Computed values

KTaSe₂ (P6₃/mmc) by r2SCAN+rVV10 -> magnetic moment 0.0 μ_B/atom
Ac2Hf2O5S2 (I4/mmm), temperature: 300 by DFT (r2SCAN) -> c-axis lattice thermal conductivity at 300 K from the Boltzmann transport equation with r2SCAN 5.69 W/mK
dititanium nitride (Ti₂N) (Pbcn) by DFT (PBEsol) -> mass density 5.08 g/cm³, formation energy with respect to competing phases 53 meV/atom, electronic density of states at the Fermi level N(EF) 0.79 per eV per atom [measured: Ti2N (P42/mnm): density = 4.913 g/cm³ (X-ray density)]
nickel diphosphide (NiP₂) (Pnnm) by DFT (PBEsol) -> square-wire resistivity ρ (w = 8 nm, T = 300 K) 43.1 μΩ-cm
Zn₃Al (R-3m) by DFT (r2SCAN) -> cell volume per atom 15 Å³/atom
tricobalt phosphide (Co₃P) (P4/nmm), (100)-oriented surface by DFT (PBEsol) -> γ_surf 2.5 J m⁻²
PdGe2O6 (Pnnm) by hybrid DFT (HSE06) -> calculated band gap 2.5 eV
Pr₂MgSn₄ (Pnma) by DFT (PBEsol) -> cell volume per atom 27 Å³/atom